First-principles data

Calculations on hexagonal ReBe₂ in P6₃/mmc, No. 194 with PBEsol + Boltzmann transport (remark: the same calculation in r2SCAN missed its lab check) yield a phonon-limited resistivity at 295 K (along a) of 16.7 μΩ cm, a phonon-limited resistivity at 295 K (along c) of 11.5 μΩ cm and a phonon-limited resistivity at 295 K (averaged over directions) of 14.5 μΩ cm.
Calculations on AuCd-type MoPt with r²SCAN+SOC + Boltzmann transport (remark: the same calculation in r2SCAN missed its lab check) yield a phonon-limited resistivity at 295 K (along a) of 18.1 μΩ cm, a phonon-limited resistivity at 295 K (along b) of 15.4 μΩ cm, a phonon-limited resistivity at 295 K (along c) of 39.6 μΩ cm and a phonon-limited resistivity at 295 K (averaged over directions) of 20.6 μΩ cm.
Calculations on MnP-type PdSi in Pnma, No. 62 with PBEsol + Boltzmann transport (remark: the same calculation in r2SCAN missed its lab check) yield a phonon-limited resistivity at 295 K (along a) of 11.9 μΩ cm, a phonon-limited resistivity at 295 K (along b) of 16.1 μΩ cm, a phonon-limited resistivity at 295 K (along c) of 15.4 μΩ cm and a phonon-limited resistivity at 295 K (averaged over directions) of 14.2 μΩ cm.
With PBEsol + Boltzmann transport, we obtain for hexagonal Ti₃AlC₂ in P6₃/mmc, No. 194 (remark: the same calculation in r2SCAN missed its lab check) a phonon-limited resistivity at 295 K (along a) of 11.6 μΩ cm, a phonon-limited resistivity at 295 K (along c) of 60.7 μΩ cm and a phonon-limited resistivity at 295 K (averaged over directions) of 15.9 μΩ cm.